DFT results

With TASK, we obtain for a Ga vacancy holding 3 added H near the Al$_{2}$O$_{3}$-on-GaN(0001) interface (0.8 Å into the GaN from interface 1, the Ga face, (0001), of GaN against Al2O3) (remark: one site in one model; one charge is only metastable; the defect moves or rebonds away from this site; includes a wider rearrangement of the stack; an unsure charge correction; its depth differs with its charge; the same calculation in HSE06 missed its lab check) a (+6/+5) charge transition level above the VBM of GaN of -0.13 eV and a (+5/0) charge transition level above the VBM of GaN of -0.11 eV.

Calculations on the reaction Si-O + NH3 → Si-NH2 + H-O of one molecule with one Si-O bond in densified amorphous SiO2 (at one 1.63 Å bond picked for a low product, with the attacked Si bonded to 4 O, and the leaving O to 2 Si at an angle of 138° to the bond) with PBE0-D3(BJ) on r2SCAN+rVV10 geometries (remark: the glass is a bond-switching model) yield a computed zone-centre energy gap of the cell prior to the molecule's arrival of 8.34 eV, a computed band gap E$_{g}$ of the simulation cell (Γ point, pre-reactive complex) of 7.63 eV, a computed gamma-point energy gap of the simulation cell at the TS geometry of 6.33 eV and a computed Γ-point electronic gap of the cell in the reaction's final state of 7.81 eV.

With HSE06, we obtain for substitutional La on the Mo site in freestanding 2H-MoSe$_{2}$ monolayer (remark: the spin is unsure; such sites, shapes and spins missed their lab check) a total spin magnetisation (q = +1) of 2 μ_B, a total spin magnetisation (q = 0) of 3 μ_B and a total spin magnetisation (q = -1) of 2 μ_B.

With HSE06, we obtain for the Ga_As centre near the interface of HfO$_{2}$-capped GaAs(110) (7.3 Å into the GaAs from interface 1, the upper (110) face of GaAs against HfO2, at a site bonded to 4 Ga) (remark: one site in one model; this method missed its lab check) a trap energy E$_{T}$ − E$_{v}$ in GaAs band-edge reference, vertical transition 0 → -1 of 0.63 eV, a Franck-Condon relaxation energy in charge state -1 after the vertical transition from 0 of 0.25 eV, a trap energy E$_{T}$ − E$_{v}$ in GaAs band-edge reference, vertical transition -1 → 0 of 0.18 eV, a Franck-Condon relaxation energy in charge state 0 after the vertical transition from -1 of 0.19 eV and a configuration-coordinate difference ΔQ between the 0 and -1 charge states of 3.7 amu^½ Å.